DFT results

According to r2SCAN+rVV10, TlSbP2S6 (P21) has a bulk modulus of 22 GPa. At the vdW-DF3-opt2 level, Ba2Sn (Pnma, #62) shows a density of 5.16 g/cm³, an energy above competing phases of -53 meV/atom and a states at Fermi level of 0.02 per eV per atom. At the r²SCAN level, ScNb2O6(110) surface (P42/mnm, #136) shows a work function of 4.45 eV. At the r²SCAN level, scheelite-type AgTcO4(123) surface (I41/a, #88) shows a surface energy of 0.27 J/m2. At the derived from AMSET without the carriers' screening of phonons (r2SCAN's bands fitted to HSE06's, with spin-orbit coupling), and from the phonons' Boltzmann equation (r2SCAN+rVV10) level, Be5Te3Se2 (C2) (temperature: 300) shows a peak figure of merit with holes at 600 K for the lattice scaled from 300 K of 0.058. At the r²SCAN level, wurtzite-derived MgGeN2 shows an electronic permittivity by r2SCAN of 4.66. At the r2SCAN+rVV10 level, Y5CuTe4 (C2/m) shows a density of 6.04 g/cm³, an energy above competing phases of 19 meV/atom, a cohesive energy of 4.90 eV/atom and a states at Fermi level of 0.39 per eV per atom. According to the bands' velocities (r2SCAN, with PBEsol's spin-orbit correction), Th2C2As (C2/c, #15) has a plasma energy in r2SCAN of 2.90 eV. According to G0W0@r2SCAN, KBa2Bi2O7 (I4mm, #107) has a narrowing of the bands at the Fermi level by G0W0 from r2SCAN of -9 %, an occupied bandwidth by G0W0 from r2SCAN of 7.12 eV and a quasiparticle weight Z at the Fermi level by G0W0 from r2SCAN of 0.64. According to r2SCAN, from the Fermi surface, Nb2AuAl3 (P4/mmm, #123) has a mean plasma frequency of 4.38 eV. At the r2SCAN+rVV10 level, KAuO2(001) surface (Pmmm, #47) shows a surface energy of 0.67 J/m2. According to derived from AMSET without the carriers' screening of phonons (r2SCAN's bands fitted to HSE06's, with spin-orbit coupling), and from the phonons' Boltzmann equation (r2SCAN+rVV10), K2GeSe3 (P-1) has a peak figure of merit with electrons at 900 K for the lattice scaled from 300 K of 0.348. According to r²SCAN, SrTi5O11 (Pnma, #62) has a magnetic moment of 0.00 μB/atom. At the r2SCAN+U level, Bi2Sn3Te6 (R-3m, #166) shows a bulk modulus of 26 GPa. According to r²SCAN, the (01-11) surface of Y2O2Se (P-3m1) has a surface energy of 0.70 J/m2. At the Boltzmann equation in the hybrid HSE06 level, BaCu2O2 (I41/amd, #141) (temperature: 300) shows a mean lattice thermal conductivity at 300 K by the Boltzmann equation in HSE06 of 2.46 W/(m K), a lattice thermal conductivity in its worst direction at 300 K by the Boltzmann equation in HSE06 of 1.81 W/(m K), a ratio of the best direction's lattice thermal conductivity to the worst's at 300 K by the Boltzmann equation in HSE06 of 1.54, a mean width of the phonons, as a share of their frequency, at 300 K by the Boltzmann equation in HSE06 of 4.96 % and a share of the lattice thermal conductivity that is tunnelling between modes at 300 K by the Boltzmann equation in HSE06 of 13.10 %. At the r²SCAN level, Nb4Ru(02-21) surface (R-3m, #166) shows a work function of 3.74 eV. According to r²SCAN, Ta3NbS6 (P6322, #182) has a largest atomic moment of 1.13 μB, a magnetisation of 0.00 T and a lead of parallel spins over the best other order of -18 meV per magnetic atom. At the an optimally tuned hybrid (PBE-based, with a spin-orbit correction) level, roquesite (CuInS2) shows a theoretical excess of the least direct gap over the band gap, by the optimally tuned hybrid of 0.00 eV. At the AMSET, without screening, in r2SCAN with spin-orbit coupling level, Ca5In2Sb6 (Pbam, #55) (temperature: 600, carriers: electrons, doping: 19) shows a mobility of electrons at 600 K by AMSET of 36 cm²/(V s), a Seebeck coefficient with 10¹⁹ electrons per cm³ at 600 K by AMSET of -281 μV/K and a peak power factor with electrons at 600 K by AMSET of 9.5 μW/(cm K²). According to r2SCAN+rVV10, AlGe2Bi (I-42d, #122) has a least Grüneisen parameter of a zone-centre line above 50 cm⁻¹ of -0.65, a highest zone-centre line's Grüneisen parameter of 1.44, a highest Raman-active line's slope with pressure of 9.57 cm⁻¹ per GPa, a highest zone-centre line's slope with pressure of 9.57 cm⁻¹ per GPa, a highest vibration at Γ, without the longitudinal shift of 368 cm⁻¹ and a bulk modulus under hydrostatic pressure of 55 GPa. According to r2SCAN+rVV10, Cd4TeSe3 (P-43m, #215) has a lattice thermal conductivity along a at 300 K by the Boltzmann equation in r2SCAN of 3.86 W/(m K), a lattice thermal conductivity along b at 300 K by the Boltzmann equation in r2SCAN of 3.86 W/(m K), a lattice thermal conductivity along c at 300 K by the Boltzmann equation in r2SCAN of 3.86 W/(m K), a free path beyond which half of the heat is carried at 300 K by the Boltzmann equation in r2SCAN of 80.4 nm, a mean lattice thermal conductivity with one isotope of each element at 300 K by the Boltzmann equation in r2SCAN of 3.90 W/(m K) and a share of the heat-carrying phonons' scattering that is by four-phonon collisions at 300 K by the Boltzmann equation in r2SCAN of 32.0 %. According to r²SCAN, MgAg6In2 (P42/mnm, #136) has a root-mean-square Fermi velocity of 11.44 10⁵ m/s, a plasma frequency along a of 7.10 eV, a plasma frequency along b of 7.10 eV and a plasma frequency along c of 6.95 eV. At the r2SCAN+U level, Sr3Fe2MoO9 (P-3c1, #165) shows a formation energy of -2.53 eV/atom.